Calculations on tetragonal ZnHfN₂ (I4̄2d, no. 122) with AM05 yield a lowest q = 0 optical phonon frequency ν_opt (minus sign if imaginary) of 131.5 cm⁻¹.

With PET-OMAD-S (machine-learned potential), we obtain for Nb2CrRu (Fm-3m) a polycrystalline longitudinal sound velocity of 5.869 km s⁻¹, a transverse acoustic velocity v_T in polycrystalline form of 2.904 km s⁻¹ and a Debye temperature from elastic constants of 393.9 K.

With LDA, we obtain for tetragonal ScAg₅Si (P4/mmm, no. 123) a D(E) averaged from about 0.2 eV below to about 0.2 eV above E_F of 0.496 states/eV per atom.

With PBEsol, we obtain for orthorhombic ordered Ga₀.₆Al₀.₄Sb (Imm2, no. 44) a volume of 28.8 Å3/atom.

With AM05, we obtain for orthorhombic KNa₂ZnH₅ (Immm, no. 71) a ΔH_f of -0.07 eV/atom.

Calculations on trigonal In₃BN₃P (P3m1, no. 156) with PET-OMat-S (machine-learned potential) (remark: without LO-TO splitting) yield a highest-frequency Γ mode without LO–TO splitting of 911 cm⁻¹.

Calculations on tetragonal TiNbCu₂ (P4/mmm, no. 123) with r2SCAN yield a volume of 14.3 Å3/atom.

Calculations on hexagonal Sc₃CoAl₃Ge₂ (P6̄2m, no. 189) (+1.5% biaxial strain in the (10-10) plane) with r2SCAN yield a D(E) averaged from about 0.2 eV below to about 0.2 eV above E_F of 0.301 states/eV per atom, a strain energy of 5.610 meV per atom and an average in-plane normal stress (+ tensile, − compressive) of 3.438 GPa.

Calculations on cubic Ba₂CuIn (Fm3̄m, no. 225) with r2SCAN yield a D(E) averaged from about 0.2 eV below to about 0.2 eV above E_F of 0.896 states/eV per atom and an average Fermi velocity of 3.805 10⁵ m/s.

With PBEsol, we obtain for orthorhombic Er₂Ni₂Al (Immm, no. 71) a ΔH_f of -0.53 eV/atom.

With r2SCAN+D3(BJ), we obtain for monoclinic BiAsTe₃ (Cm, no. 8) an electron band mass of 0.17 m0.

Calculations on cubic FrCsPb₂F₆ (Fm3̄m, no. 225) (-0.8% biaxial strain in the (111) plane) with PBEsol yield a lowest q = 0 optical phonon frequency ν_opt (minus sign if imaginary) of -63.47 cm⁻¹.

Calculations on rhombohedral Cs₃K₂AgSb₂ (R3̄m, no. 166) with HSE06 yield a ΔH_f of -0.47 eV/atom.

With LAK, we obtain for cubic Ta₃Pd (Pm3̄n, no. 223) a volume of 18.0 Å3/atom.

Calculations on rhombohedral In₃AlAs₃Sb (R3m, no. 160) with LDA yield a ΔH_f of -0.20 eV/atom.

With HSE06, we obtain for Zn4Pt2GaSi (P-6m2) a ΔH_f of -0.51 eV/atom.